DFT results

monoclinic hafnium oxide (P2₁/c, no. 14), nearest-neighbor Lu_Hf–V_O pair, O sublattice position coordinated by 3 Hf atoms, mean separation 2.08 Å, total spin magnetization 0 μB (charge state -1), 1 μB (charge state -2) by HISS (remark: the pair isn't bound at some charges; such values missed their lab check) → relaxation energy in charge state -1, from the equilibrium geometry of charge state -2 0.89 eV, S_HR in charge state -1, from the geometry of charge state -2 21, effective vibrational energy ħΩ of the charge -1 state along the -1/-2 configuration coordinate 34 meV, effective vibrational energy ħΩ of the charge -2 state along the -1/-2 configuration coordinate 32 meV
bixbyite indium oxide (Ia3̄, no. 206), Te_O, total spin moment of 0 μB in the +6 charge state and 1 μB in the +5 charge state, with a metastable structure in the +6 charge state by DD-r2SCAN (remark: it has rearranged away from the named sites; a lower state was found; one charge is never the lowest (negative U); an unsure charge correction; such values missed their lab check) → relaxation energy in charge state +6, from the equilibrium geometry of charge state +5 1.65 eV
4H-SiC (P63mc), P on C's site next to P on Si's site, on the hexagonal site of C and the quasi-cubic site of Si, net spin 1 μB at charge +1 and 0 μB at charge 0 by DD-r2SCAN (remark: one charge is never the lowest (negative U); such values missed their lab check) → relaxation energy in charge state +1, from the equilibrium geometry of charge state 0 0.86 eV, S_HR in charge state +1, from the geometry of charge state 0 16, effective vibrational energy ħΩ of the charge +1 state along the +1/0 configuration coordinate 50 meV, relaxation energy in charge state 0, from the equilibrium geometry of charge state +1 0.62 eV, S_HR in charge state 0, from the geometry of charge state +1 12, effective vibrational energy ħΩ of the charge 0 state along the +1/0 configuration coordinate 49 meV
wurtzite gallium nitride (P6₃mc, no. 186), nearest-neighbor Mn_Ga–V_N pair, total spin moment of 4 μB in the +1 charge state and 5 μB in the 0 charge state, with a metastable structure in the +1 charge state by HISS (remark: such values missed their lab check) → relaxation energy in charge state +1, from the equilibrium geometry of charge state 0 0.49 eV, S_HR in charge state +1, from the geometry of charge state 0 12, effective vibrational energy ħΩ of the charge +1 state along the +1/0 configuration coordinate 33 meV, relaxation energy in charge state 0, from the equilibrium geometry of charge state +1 0.85 eV, S_HR in charge state 0, from the geometry of charge state +1 22, effective vibrational energy ħΩ of the charge 0 state along the +1/0 configuration coordinate 35 meV
zincblende gallium phosphide, Rh_Ga, net magnetization 1 μB (q = +1), 0 μB (q = 0) by hybrid DFT (HSE06) (remark: the spin is unsure; a lower electronic state was found; such values missed their lab check) → relaxation energy in charge state +1, from the equilibrium geometry of charge state 0 0.26 eV, S_HR in charge state +1, from the geometry of charge state 0 26, effective vibrational energy ħΩ of the charge +1 state along the +1/0 configuration coordinate 10 meV, relaxation energy in charge state 0, from the equilibrium geometry of charge state +1 0.28 eV, S_HR in charge state 0, from the geometry of charge state +1 18, effective vibrational energy ħΩ of the charge 0 state along the +1/0 configuration coordinate 14 meV
baddeleyite (zirconia), Nᵢ, net magnetization 1 μB (q = +2), 0 μB (q = +1) by DFT (r2SCAN) (remark: from an extrapolated curve; such values missed their lab check) → relaxation energy in charge state +2, from the equilibrium geometry of charge state +1 1.61 eV, S_HR in charge state +2, from the geometry of charge state +1 43
magnesium oxide (Fm3̄m, no. 225), V_O, net magnetization 0 μB (q = +2), 1 μB (q = +1) by HISS (remark: such values missed their lab check) → relaxation energy in charge state +2, from the equilibrium geometry of charge state +1 1.32 eV, S_HR in charge state +2, from the geometry of charge state +1 20, effective vibrational energy ħΩ of the charge +2 state along the +2/+1 configuration coordinate 60 meV, relaxation energy in charge state +1, from the equilibrium geometry of charge state +2 1.34 eV, S_HR in charge state +1, from the geometry of charge state +2 20, effective vibrational energy ħΩ of the charge +1 state along the +2/+1 configuration coordinate 61 meV
zincblende cadmium telluride (F4̄3m, no. 216), Os_Cd, net magnetization 2 μB (q = 0), 3 μB (q = -1) by DD-r2SCAN (remark: the spin is unsure; a lower electronic state was found; such values missed their lab check) → relaxation energy in charge state 0, from the equilibrium geometry of charge state -1 0.21 eV, S_HR in charge state 0, from the geometry of charge state -1 22, effective vibrational energy ħΩ of the charge 0 state along the 0/-1 configuration coordinate 8 meV, relaxation energy in charge state -1, from the equilibrium geometry of charge state 0 0.22 eV, S_HR in charge state -1, from the geometry of charge state 0 22, effective vibrational energy ħΩ of the charge -1 state along the 0/-1 configuration coordinate 9 meV
HfZrO4 (Pc), vacancy of O next to a vacancy of O, on the O site with 2 Hf + 2 Zr neighbours at a mean 2.19 Å and the O site with 2 Hf + 2 Zr neighbours at a mean 2.19 Å, net spin 1 μB at charge -1 and 0 μB at charge -2, in a metastable form at charge -2 by DFT (r2SCAN) (remark: one charge is never the lowest (negative U); such values missed their lab check) → relaxation energy in charge state -1, from the equilibrium geometry of charge state -2 0.61 eV, S_HR in charge state -1, from the geometry of charge state -2 16, effective vibrational energy ħΩ of the charge -1 state along the -1/-2 configuration coordinate 26 meV, relaxation energy in charge state -2, from the equilibrium geometry of charge state -1 0.53 eV, S_HR in charge state -2, from the geometry of charge state -1 13, effective vibrational energy ħΩ of the charge -2 state along the -1/-2 configuration coordinate 25 meV
cubic gallium arsenide, nearest-neighbor S_As–V_As pair, net magnetization 0 μB (q = 0), 1 μB (q = -1) by HISS (remark: the same atoms are lower as another defect; it has rearranged away from the named sites; such values missed their lab check) → relaxation energy in charge state 0, from the equilibrium geometry of charge state -1 0.61 eV, relaxation energy in charge state -1, from the equilibrium geometry of charge state 0 0.93 eV
wurtzite aluminum nitride, nearest-neighbor Mg_Al–Hᵢ pair, net magnetization 1 μB (q = -1), 0 μB (q = -2) by HISS (remark: one charge is never the lowest (negative U); the pair isn't bound at some charges; such values missed their lab check) → relaxation energy in charge state -1, from the equilibrium geometry of charge state -2 1.39 eV, S_HR in charge state -1, from the geometry of charge state -2 20, effective vibrational energy ħΩ of the charge -1 state along the -1/-2 configuration coordinate 66 meV, relaxation energy in charge state -2, from the equilibrium geometry of charge state -1 1.70 eV, S_HR in charge state -2, from the geometry of charge state -1 21, effective vibrational energy ħΩ of the charge -2 state along the -1/-2 configuration coordinate 76 meV
rutile titanium dioxide, Tc_Ti, net magnetization 2 μB (q = -1), 3 μB (q = -2) by DD-r2SCAN (remark: depends on the cell's size; such values missed their lab check) → relaxation energy in charge state -1, from the equilibrium geometry of charge state -2 0.81 eV, S_HR in charge state -1, from the geometry of charge state -2 17, effective vibrational energy ħΩ of the charge -1 state along the -1/-2 configuration coordinate 38 meV, effective vibrational energy ħΩ of the charge -2 state along the -1/-2 configuration coordinate 31 meV
β-gallium oxide, nearest-neighbor Ti_Ga–V_O pair, CN(Ga site) = 6 O at 2.00 Å on average, CN(O site) = 4 Ga at 2.01 Å on average, total moment 1 μ_B in the +2 charge state and 0 μ_B in the +1 charge state, using the metastable structure of the +1 charge state by HISS (remark: one charge is never the lowest (negative U); it has rearranged away from the named sites; the pair isn't bound at some charges; such values missed their lab check) → relaxation energy in charge state +2, from the equilibrium geometry of charge state +1 1.98 eV
β-silicon nitride, nearest-neighbor Mg_Si–Ti_Si pair, net magnetization 1 μB (q = +1), 0 μB (q = 0) by HISS (remark: from an extrapolated curve; such values missed their lab check) → relaxation energy in charge state +1, from the equilibrium geometry of charge state 0 0.91 eV, S_HR in charge state +1, from the geometry of charge state 0 13
BN (F-43m), Co on B's site, net spin 2 μB at charge 0 and 3 μB at charge -1 by DD-r2SCAN (remark: such values missed their lab check) → relaxation energy in charge state 0, from the equilibrium geometry of charge state -1 0.52 eV, S_HR in charge state 0, from the geometry of charge state -1 5.3, effective vibrational energy ħΩ of the charge 0 state along the 0/-1 configuration coordinate 86 meV, relaxation energy in charge state -1, from the equilibrium geometry of charge state 0 0.57 eV, S_HR in charge state -1, from the geometry of charge state 0 5.5, effective vibrational energy ħΩ of the charge -1 state along the 0/-1 configuration coordinate 91 meV
B4 zinc oxide, nearest-neighbor S_O–V_O pair, total spin moment of 0 μB in the +2 charge state and 1 μB in the +1 charge state, with a metastable structure in the +1 charge state by DD-r2SCAN (remark: one charge is never the lowest (negative U); such values missed their lab check) → relaxation energy in charge state +2, from the equilibrium geometry of charge state +1 1.31 eV, S_HR in charge state +2, from the geometry of charge state +1 82, effective vibrational energy ħΩ of the charge +2 state along the +2/+1 configuration coordinate 14 meV, effective vibrational energy ħΩ of the charge +1 state along the +2/+1 configuration coordinate 16 meV, PL band width W(0 K) for hole capture by the +1 state 0.41 eV
diamond cubic Si (Fd-3m), C on Si's site next to interstitial Na, net spin 0 μB at charge +1 and 1 μB at charge 0 by DD-r2SCAN (remark: a lower electronic state was found; one charge is never the lowest (negative U); the pair isn't bound at some charges; such values missed their lab check) → relaxation energy in charge state +1, from the equilibrium geometry of charge state 0 1.00 eV
CuAu-type InGaAs₂, Cu_Ga, net magnetization 1 μB (q = -1), 0 μB (q = -2) by hybrid DFT (HSE06) (remark: such values missed their lab check) → relaxation energy in charge state -1, from the equilibrium geometry of charge state -2 0.09 eV, S_HR in charge state -1, from the geometry of charge state -2 7.2, effective vibrational energy ħΩ of the charge -1 state along the -1/-2 configuration coordinate 11 meV, relaxation energy in charge state -2, from the equilibrium geometry of charge state -1 0.10 eV, S_HR in charge state -2, from the geometry of charge state -1 7.5, effective vibrational energy ħΩ of the charge -2 state along the -1/-2 configuration coordinate 11 meV
sapphire (alumina), F_O, net magnetization 0 μB (q = +1), 1 μB (q = 0) by HISS (remark: one charge is never the lowest (negative U); such values missed their lab check) → relaxation energy in charge state +1, from the equilibrium geometry of charge state 0 2.86 eV, S_HR in charge state +1, from the geometry of charge state 0 47, effective vibrational energy ħΩ of the charge +1 state along the +1/0 configuration coordinate 56 meV, effective vibrational energy ħΩ of the charge 0 state along the +1/0 configuration coordinate 53 meV, PL band width W(0 K) for hole capture by the 0 state 0.94 eV
rhombohedral lanthanum aluminate, Co_Al, total spin moment of 0 μB in the 0 charge state and 1 μB in the -1 charge state, with a metastable structure in the -1 charge state by HISS (remark: a lower electronic state was found; such values missed their lab check) → relaxation energy in charge state 0, from the equilibrium geometry of charge state -1 1.42 eV, S_HR in charge state 0, from the geometry of charge state -1 24, effective vibrational energy ħΩ of the charge 0 state along the 0/-1 configuration coordinate 57 meV, relaxation energy in charge state -1, from the equilibrium geometry of charge state 0 1.49 eV, S_HR in charge state -1, from the geometry of charge state 0 25, effective vibrational energy ħΩ of the charge -1 state along the 0/-1 configuration coordinate 56 meV
cubic yttrium oxide, N_O, net magnetization 1 μB (q = +2), 0 μB (q = +1) by HISS (remark: one charge is never the lowest (negative U); the spin is unsure; such values missed their lab check) → relaxation energy in charge state +2, from the equilibrium geometry of charge state +1 1.42 eV, S_HR in charge state +2, from the geometry of charge state +1 28, effective vibrational energy ħΩ of the charge +2 state along the +2/+1 configuration coordinate 46 meV, relaxation energy in charge state +1, from the equilibrium geometry of charge state +2 1.35 eV, S_HR in charge state +1, from the geometry of charge state +2 30, effective vibrational energy ħΩ of the charge +1 state along the +2/+1 configuration coordinate 41 meV
hexagonal lanthanum oxide, Bi_La, total spin moment of 0 μB in the 0 charge state and 1 μB in the -1 charge state, with a metastable structure in the 0 charge state by hybrid DFT (HSE06) (remark: one charge is never the lowest (negative U); from an extrapolated curve; such values missed their lab check) → relaxation energy in charge state -1, from the equilibrium geometry of charge state 0 1.53 eV, S_HR in charge state -1, from the geometry of charge state 0 63
diamond (carbon), Re_C, net magnetization 2 μB (q = +1), 1 μB (q = 0) by HISS (remark: such values missed their lab check) → relaxation energy in charge state +1, from the equilibrium geometry of charge state 0 0.04 eV, S_HR in charge state +1, from the geometry of charge state 0 0.38, effective vibrational energy ħΩ of the charge +1 state along the +1/0 configuration coordinate 92 meV, relaxation energy in charge state 0, from the equilibrium geometry of charge state +1 0.04 eV, S_HR in charge state 0, from the geometry of charge state +1 0.38, effective vibrational energy ħΩ of the charge 0 state along the +1/0 configuration coordinate 93 meV
rutile GeO2 (P42/mnm), Ni on Ge's site, net spin 1 μB at charge -1 and 2 μB at charge -2 by DD-r2SCAN (remark: a lower electronic state was found; such values missed their lab check) → relaxation energy in charge state -1, from the equilibrium geometry of charge state -2 1.06 eV, S_HR in charge state -1, from the geometry of charge state -2 14, effective vibrational energy ħΩ of the charge -1 state along the -1/-2 configuration coordinate 68 meV, relaxation energy in charge state -2, from the equilibrium geometry of charge state -1 1.15 eV, S_HR in charge state -2, from the geometry of charge state -1 16, effective vibrational energy ħΩ of the charge -2 state along the -1/-2 configuration coordinate 67 meV